When the V$_{\mathrm{Ge}}$–C$_{\mathrm{Ge}}$ complex in germanium (C_3v configuration in the -3 charge state, lattice constants fixed at measured values) is calculated with PBEsol, the C–Ge separation averaged over 3 neighbours of the defect's carbon atom (64-site supercell, single-k-point sampling) is 1.973 Å.